r2SCAN + harmonic transition-state theory gives O interstitial migration in MoN (space group Pnma) (at rest O takes a site of N and pushes that atom out, in the slowest direction, along [100]) (remark: not checked against measurements; the lowest interstitial has a host atom off its site, which may take a high barrier to reach; in the undisturbed crystal it would dissolve less, bind to vacancies much more strongly and perhaps move faster; the small cell strains the saddle, raising its energy; one saddle of the network is mostly a move of host atoms, with an assumed prefactor; one hop wasn't confirmed by a DFT saddle, so a barrier may be higher; a lower path may have been missed; most of the impurity would be trapped at vacancies, so a measured diffusivity would be lower; reaching this path from the most stable site may cost more) a log10 of the diffusion coefficient in m²/s at 100 °C of -50.1, a log10 of the diffusion coefficient in m²/s at 400 °C of -30.8, a log10 of the diffusion coefficient in m²/s at 800 °C of -22.0, an activation energy for diffusion from the Arrhenius slope at 400 °C of 3.19 eV and a log10 of the diffusion pre-exponential factor D$_0$ (m²/s) at 400 °C of -7.0.